Si(100)-(2×1) surface with every surface dimer terminated by one Cl per atom, etch step (*Si)2(*SiCl)SiCl + H(g) → (*Si)2SiHCl + *SiCl• (H• breaking the Si-Si dimer bond), 1.18 nm² cell by rev-vdW-DF2//r2SCAN+rVV10 (remark: not checked against measurements) → adsorption energy before reaction (negative if bound) -0.07 eV, E(product) − E(separated reactants) -1.34 eV
α-quartz SiO2(0001) surface with 9.7 geminal OH groups per nm², etch step (*O)2SiF2 + MeOH(g) → (*O)SiF2(OCH3) + *OH (MeOH breaking the Si-O back bond), 1.44 nm² cell by HSE06-D3(BJ)//r2SCAN+rVV10 (remark: not checked against measurements) → reactant adsorption energy (negative if bound) -0.77 eV, E(product) − E(separated reactants) -0.18 eV